{"compound": "reaction HCOOH* → HCO* + OH* on Rh(111) precovered with 1.3 hfac per nm²", "system": "1.57 nm² cell, hfac: hexafluoroacetylacetonate", "method": "RPBE//rev-vdW-DF2", "remark": "the barrier may be too high, as the path starts above the reactants' lowest state; the clean surface's value is doubtful; the clean surface's cell may differ in width", "change in apparent activation energy relative to the clean surface, both measured from the gas phase [eV]": 0.07}
{"compound": "CH3CH2OH* dissociation to CH3CHOH* + H* on CH2CHCH2/Ru(0001) with 2.9 CH2CHCH2 species/nm²", "system": "1.02 nm² cell", "method": "RPBE//rev-vdW-DF2", "remark": "it binds differently on the clean surface", "change in apparent activation energy relative to the clean surface, both measured from the gas phase [eV]": 0.68}
{"compound": "reaction IrCp(CO)2* → IrCp(CO)* + CO* on Ir(111) precovered with 1.2 (Cp) per nm²", "system": "1.61 nm² cell", "method": "optB88-vdW//rev-vdW-DF2", "remark": "the same calculation in rev-vdW-DF2 missed its lab check on clean surfaces' barriers; it binds differently on the clean surface", "change in apparent activation energy relative to the clean surface, both measured from the gas phase [eV]": 0.29}
{"compound": "dissociation of Ru(CO)5* into Ru(CO)4* and CO* on the Al-terminated RuAl(100) slab precovered by CO at 6.2 per nm²", "system": "1.61 nm² cell", "method": "RPBE//rev-vdW-DF2", "remark": "the top lies below the separated reactants or products", "change in apparent activation energy relative to the clean surface, both measured from the gas phase [eV]": 0.77}
{"compound": "cleavage of SiHCl3* into SiCl3* + H* on a NiSi2(111) slab terminated by Si and pre-covered by 7.8 CO per nm²", "system": "1.15 nm² cell", "method": "r2SCAN+rVV10//rev-vdW-DF2", "remark": "the same calculation in rev-vdW-DF2 missed its lab check on clean surfaces' barriers; the layer has a lower arrangement that the search missed; counts from the reactant's rearranged layer; the top may be too high, as its layer is in a higher form than the reactant's; the layer is metastable; only an estimate, as no saddle converged; it binds differently on the clean surface", "change in apparent activation energy relative to the clean surface, both measured from the gas phase [eV]": 1.04}
{"compound": "surface reaction MoO2Br2_ads → MoO2Br_ads + Br_ads on Mo(321) with 5.4 × 10¹⁴ cm⁻² of preadsorbed Al", "system": "1.11 nm² cell", "method": "r2SCAN+rVV10//rev-vdW-DF2", "remark": "the same calculation in rev-vdW-DF2 missed its lab check on clean surfaces' barriers; the clean surface's value is doubtful", "change in apparent activation energy relative to the clean surface, both measured from the gas phase [eV]": 1.63}
{"compound": "reaction Ti(N(CH3)2)2Cl2* → Ti(N(CH3)2)Cl2* + N(CH3)2* on Al-terminated Al3Ti(110) precovered with 8.6 Cl per nm²", "system": "1.4 nm² cell", "method": "rev-vdW-DF2", "remark": "this method missed its lab check on clean surfaces' barriers; the surface itself rearranges; the program warned about an electronic state; may include a further rebuilding of the surface; the layer is metastable; only an estimate, as no saddle converged; it binds differently on the clean surface", "change in apparent activation energy relative to the clean surface, both measured from the gas phase [eV]": 4.37}
{"compound": "reaction MoH2Cp2* → MoHCp2* + H* on Si-terminated tetragonal MoSi2(112) precovered with 4.8 I per nm²", "system": "1.65 nm² cell", "method": "r2SCAN+rVV10//rev-vdW-DF2", "remark": "the same calculation in rev-vdW-DF2 missed its lab check on clean surfaces' barriers; the surface itself rearranges; the layer rearranges into a higher form than its reference, and a lower one may exist; the clean surface was searched harder than the layer", "change in apparent activation energy relative to the clean surface, both measured from the gas phase [eV]": 0.64}